Computed values

At the SevenNet-0 (machine-learned potential) level, MgGeTi2O6 (space group R3) (remark: doubtful: the cell and its end members may not have kept one structure) shows an energy of mixing from MgTiO3 and GeTiO3 in the R-3 structure of 103.5 meV/atom.